First-principles data

Q: What does DFT (r2SCAN) give for Sc7Mg5 (Cm)?
A: The density is 2.51 g/cm³, the energy above competing phases is 37 meV/atom, the cohesive energy is 3.06 eV/atom and the states at Fermi level is 0.75 per eV per atom.